HSE06 gives Co2AgSn4 [R-3m] a bulk modulus B of 95 GPa.
PET-OMat-S (machine-learned potential) gives Sc3Li4Si4 [Immm] a bulk modulus B of 72 GPa.
PBEsol predicts that CuAl3As2Se2 [P-4m2] has a bulk modulus B of 73 GPa.
SevenNet-l3i5 (machine-learned potential) predicts that Be2CuScTe4 [I-42m] (lattice fixed to that of Be2CuGaTe4) has a bulk modulus B of 58 GPa.
AM05 gives TlLiHgTe2 [I-4m2] a bulk modulus B of 29 GPa.
PET-OMat-S (machine-learned potential) gives CaLaCo4Ge4 [P4/mmm] a bulk modulus B of 98 GPa.
PBEsol predicts that W2Ru5Cu [Amm2] has a bulk modulus B of 321 GPa.
PBEsol predicts that BaBiPO6 [P312] has a bulk modulus B of 100 GPa.
PBEsol gives A15 trimolybdenum silicide [Pm-3n] a bulk modulus B of 268 GPa.
SevenNet-0 (machine-learned potential) predicts that CdBe7S5Se3 [P3m1] has a bulk modulus B of 72 GPa.
PBEsol gives Fe3Se [Cmcm] a bulk modulus B of 147 GPa.
PET-OMat-S (machine-learned potential) predicts that MgLuAg2 [P4/mmm] has a bulk modulus B of 60 GPa.